Simulation summary

Compound; Symmetry; Case; Functional; Remark; Result
Li6MgI8; Fm-3m; -; PBEsol; -; formation energy -1.36 eV per atom
CaPt2Cd; Fm-3m; -; AM05; doubtful; density of states within about 0.2 eV of the Fermi level 0.422 states/eV per atom
Ca2VRuO6; P21/c; -; PBE+U; -; formation energy -2.60 eV per atom
BaSrZr2O6; R3m; +2.25% biaxial strain parallel to (0001); rigid-ion Morse (force field); doubtful; volume 15.0 Å³ per atom
InAlO3; P63/mmc; +1% biaxial strain parallel to (10-10); r²SCAN; -; electron effective mass 0.29 electron masses
CoPt2Ni2Si4; P3m1; -1% uniaxial strain along [0001]; SevenNet-0 (machine-learned potential); -; "energy relative to the unstrained cell 0.704 meV/atom; uniaxial stress, positive in tension -1.683 GPa"
WMo2VS8; Imm2; -3.6% biaxial strain parallel to (010); r²SCAN+D3(BJ); -; "longest distance from S to its first shell of neighbours 2.378 Å; strain normal to the (010) plane 1.265 %"
In2GaSb3; I-4m2; -; PBEsol; -; volume 32.6 Å³ per atom
MgZn2S3; P3m1; -; PBE; -; bulk modulus 64 GPa
IrTe2; Pnnm; -; PBE; -; lowest optical phonon at the zone centre (negative if imaginary) 74.11 cm⁻¹
Au4Pb2P3Sb; Cm; -; PBE; -; density of states within about 0.2 eV of the Fermi level 0.339 states/eV per atom
TaP; P-6m2; -; PBE; -; volume 15.9 Å³ per atom
HfZr2Ti3N6; C2/m; -1.5% biaxial strain parallel to (001); r²SCAN; -; "longest distance from N to its first shell of neighbours 2.241 Å; strain normal to the (001) plane 0.987 %"
SnPbGe2; Pmm2; -; PBE; doubtful: it includes the strain energy of another functional's geometry; formation energy 0.29 eV per atom
CdZnTe2; R3m; -; PBE; -; lowest optical phonon at the zone centre (negative if imaginary) 34.68 cm⁻¹
Co2RuSi; Fm-3m; -; PBEsol; -; volume 11.6 Å³ per atom